Simulation summary

PBEsol predicts that the (001) surface of NaSbO2 [C2/c] (10.9 Å film) has a calculated E_gap of 1.5 eV.
PBEsol gives TaMo2SbN2 [P4mm] a cell length a of 3.083 Å, a c of 8.373 Å, a calculated density of 10.91 g cm⁻³, a ⟨d_NN⟩ of 2.247 Å and a minimum nearest-neighbour distance of 2.109 Å.